{"compound": "RhF6* → RhF5* + F* on Rh(111) precovered with 7.9 CO/nm²", "system": "A = 1.01 nm²", "method": "rev-vdW-DF2", "remark": "this method missed its lab check on clean surfaces' barriers", "activation barrier from the adsorbed reactant [eV]": 0.74}
{"compound": "surface reaction SiCl4(ads) → SiCl3(ads) + Cl(ads) on CoSi(100) (Co/Si termination, Co precoverage 20.5 nm⁻²)", "system": "A = 1.17 nm²", "method": "harmonic transition-state theory on optB88-vdW//rev-vdW-DF2", "remark": "the same calculation in rev-vdW-DF2 missed its lab check on clean surfaces' barriers; may be too fast, as any rise to the separated fragments isn't counted; further bonds break past the saddle", "log10 of the forward rate constant in s⁻¹ (200 °C)": 9.2, "log10 of the forward rate constant in s⁻¹ (300 °C)": 9.7, "log10 of the forward rate constant in s⁻¹ (400 °C)": 10.2, "log10 of the reaction probability per collision from the gas (300 °C)": -0.5}
{"compound": "dissociation of adsorbed Si3H8 into adsorbed SiH3SiH2 and SiH3 on the Si-terminated (112) surface of tetragonal MoSi2 carrying 2.4 (CH3)3CN per nm²", "system": "A = 1.65 nm²", "method": "r²SCAN+rVV10//rev-vdW-DF2", "remark": "not checked against measurements", "reaction energy (each species adsorbed separately) [eV]": -0.79}
{"compound": "H-terminated diamond(100)-(2×1) with one H per dimer atom", "system": "etch step H(g) → H (on its neighbour C), with the surface's C-C parted (the first reaction of H• near the C-C back bond of (*C)2(*CH)CH), cell area 1.01 nm²", "method": "ωB97M-V//r²SCAN+rVV10", "remark": "r2SCAN+rVV10 missed its lab check on barriers; another bond may react more easily; semilocal DFT tends to lower or remove radicals' barriers", "activation barrier (from the adsorbed state) [eV]": 1.71, "transition-state energy (relative to the separated reactants) [eV]": 1.76, "reverse barrier [eV]": 0.98, "overall barrier (largest rise from any state to a later one) [eV]": 1.76}
{"compound": "Br loss from MoBr3* to give MoBr2* and Br* on the Si-terminated (110) facet of Mo3Si already carrying 17.7 Si adatoms per nm²", "system": "A = 1.35 nm²", "method": "RPBE//rev-vdW-DF2", "remark": "this method puts whole depositions too far uphill; the surface itself rearranges; an adsorbed state may be short-lived; the search may have missed a lower arrangement of the layer", "reaction energy (each species adsorbed separately) [eV]": -0.25}
{"compound": "Ge(111), with one H on each top Ge atom", "system": "etch step (*Ge)GeH2F + HF(g) → *GeH + GeH2F2(g) (HF breaking the last Ge-Ge back bond), 1.25 nm² cell", "method": "r²SCAN+rVV10", "Ge-F distance at the transition state (a bond that the reaction forms) [Å]": 2.05, "Ge-H distance at the transition state (a bond that the reaction forms) [Å]": 1.77, "F-H distance at the transition state (a bond that the reaction breaks) [Å]": 1.36, "Ge-Ge distance at the transition state (a bond that the reaction breaks) [Å]": 2.79, "lower bound on the transition state's imaginary frequency [cm-1]": 895}
{"compound": "amorphous InGaZnO4", "system": "O atom (bonded to 2 In and 1 Zn; 3.35 Å from the defect) at an O vacancy holding one H (charge -1; as H on metal; the missing O was bonded to 2 In and 2 Zn; nearest metals Zn at 1.8 Å, Zn at 2.0 Å, In at 2.1 Å, In at 2.6 Å and Zn at 3.8 Å)", "method": "HSE06 on r²SCAN geometries", "remark": "such values missed their lab check; a learned potential made the glass; it may ionize in a larger cell; metals trap two of the electrons, and in HSE06 such forms are almost never as stable as charge +1", "quadrupole coupling C_Q of ¹⁷O [MHz]": 2.78}
{"compound": "vanadium nitride (VN)", "space_group": "#187", "system": "In substituting for N, chemical potentials bounded by the elemental phases or spontaneous vacancy formation, competing compounds not considered", "method": "PBEsol on r²SCAN geometries", "remark": "not checked against measurements; a structure wasn't relaxed in its final electronic state", "solution energy (V-rich, In from bulk In) [eV]": 10.72, "solution energy (N-rich, In from bulk In) [eV]": 13.47}
{"compound": "scandium trialuminide (Al3Sc)", "space_group": "#221", "system": "Cu₃Au-type, simple shear on the (001) plane in the [100] direction, other stress components relaxed", "method": "DFT-r2SCAN", "lowest phonon frequency (over a small supercell's wavevectors without the translations, negative if imaginary, at 17.5% shear strain) [THz]": 2.14, "lowest phonon frequency (over a small supercell's wavevectors without the translations, negative if imaginary, at 21% shear strain) [THz]": 1.32}
{"compound": "reaction Ti(N(CH3)2)4* → Ti(CH3NCH2)(N(CH3)2)3* + H* on Si/Ti-terminated Ti5Si3(0001)", "method": "r²SCAN+rVV10//rev-vdW-DF2", "remark": "the same calculation in rev-vdW-DF2 missed its lab check; run without spin, with rev-vdW-DF2's change with spin added; the program warned about an electronic state", "activation barrier from the adsorbed reactant [eV]": 0.72, "energy of the transition state relative to the gas-phase reactant [eV]": -2.87}
{"compound": "bare Ir(111)", "system": "band of the in-plane vibration of H bonded to three Ir (the lower in wavenumber of 2 such; one mode per cell) at the reacting site after the step SiHMe3 → SiMe3* + H*, 1.0 nm² cell", "method": "DFT-PBEsol", "remark": "such values missed their lab check in r2SCAN+rVV10; the product may have lower forms", "harmonic wavenumber [cm-1]": 665}
{"compound": "amorphous indium gallium zinc oxide with an atomic ratio of In:Ga:Zn = 3:1:2", "system": "O atom (of a hydroxyl; neighbours In at 2.25 Å (which has 5 O), In at 2.27 Å (5 O), In at 2.51 Å (7 O); H at 0.979 Å; 0.98 Å from the defect) at interstitial H (charge +1; as a hydroxyl; nearest metals Zn at 2.5 Å, In at 2.5 Å, In at 2.8 Å, In at 2.9 Å and Ga at 2.9 Å), spectrum broadened by 1 eV, photon energies calibrated using the experimental ZnO peak", "method": "r²SCAN with a full core hole", "remark": "not checked against measurements; a learned potential made the glass", "peak cross-section of the O K-edge absorption (1st of 2 peaks) [Mb]": 1.04, "peak cross-section of the O K-edge absorption (2nd of 2 peaks) [Mb]": 1.04}
{"compound": "monoclinic HfO2", "space_group": "P21/c", "system": "Al on Hf's site next to W on Hf's site, in its lowest form at each charge", "method": "DFT-HSE06", "remark": "the supercell may bias an open shell's anisotropy; not checked against measurements", "slope of the formation energy with tensile biaxial strain in the (001) plane (charge 0) [meV/%]": 289, "slope of the formation energy with tensile strain under uniaxial stress along [100] (charge 0) [meV/%]": 57}
{"compound": "gas-phase dissociative electron attachment e⁻ + YCl2(NHtBu) → YCl2⁻ + NHtBu", "method": "ωB97M-V//ωB97X-D3(BJ)", "remark": "not checked against measurements", "thermochemical threshold energy at 0 K [eV]": 2.56}
{"compound": "2H-molybdenum ditelluride", "system": "Sr substituting for Mo", "method": "r²SCAN+rVV10 with HSE06 band edges", "remark": "not converged with the cell's size", "transition level above valence band (0/-1) [eV]": 0.40, "transition level below conduction band (0/-1) [eV]": 0.79}
{"compound": "N-covered Mo(211) at a coverage of 2.1 N atoms/nm², starting from the clean surface", "system": "reaction NH3(g) → N(surface) + 3/2 H2(g), cell area 0.97 nm²", "method": "rev-vdW-DF2//r²SCAN+rVV10", "remark": "r2SCAN+rVV10 missed its lab check; its electronic state is in doubt; r2SCAN+rVV10's magnetism here may be an artefact", "mean reaction energy (from zero up to this coverage) [eV]": -0.73}